When YPd3Au4 in Immm is calculated with GGA-PBEsol, the density of states within about 0.2 eV of the Fermi level is 0.411 states/eV per atom.